* BaSrZn4 [P6/mmm]: rMS-RPBEl (remark: doubtful: it includes the strain energy of another functional's geometry) ΔH_f -0.2 eV atom⁻¹